Simulation summary

- Al3NPAs in Imm2: DFT-PBEsol formation energy -0.57 eV/atom
- Ga2AlBAs4 in R3m: DFT-HSE06 (remark: doubtful: it includes the strain energy of another functional's geometry) formation energy -0.25 eV/atom
- Ru3RhAl4 in Cmmm: BEEF-vdW formation energy -0.80 eV/atom
- K2ZnGeO4 in I-4: BEEF-vdW formation energy -1.76 eV/atom